Calculated properties

Within LDA on r2SCAN+rVV10 geometries, a free-standing (001) film of 12 cation layers cut from polar orthorhombic (Pca21) Hf0.5Zr0.5O2 (polar axis c, Hf and Zr in alternate planes, 1×2 cell, with 1 × (O²⁻ added on the positive face and O²⁻ taken off on the negative face) per 53 Å² cell) (remark: not checked against measurements; rough, as the bare film leaves this phase) is found to have an energy change ΔE on adding charges to the faces of the bare film, per pair (negative if exothermic) of 0.404 eV.